Crystal  System  Functional  Mean W–F bond distance [Å]  Average tungsten–hydroxide bond distance [Å]  Average W–O distance to the coordinated water molecules [Å]  no. of H-bonds donated to outer H₂O  Number of HOH···solute hydrogen bonds from the outer waters
aqueous [WF$_3$(OH)(H$_2$O)$_2$] complex  octahedral triplet, two unpaired electrons  B3LYP-D4/C-PCM with 12 explicit outer waters  1.992  1.907  2.185  5  5